Computed values

Task: estimate the r²SCAN+rVV10//rev-vdW-DF2 result for CH3CH2O adsorbed on Ru(0001) precovered with 1.3 PhEt per nm² (1.59 nm² cell, PhEt: ethylbenzene) (remark: the same calculation in rev-vdW-DF2 missed its lab check on clean surfaces; the clean surface's cell may differ in width).
Answer: adsorption energy difference from the bare surface (positive if weaker) 0.22 eV